DFT results

formula, space group, method, volume per atom [Å³/atom]
Ca3Ga2Sn3O12, "I-42d, tetragonal", r²SCAN, 12.8
Cs3(CO3)Cl, R-3c, r2SCAN+rVV10, 25.6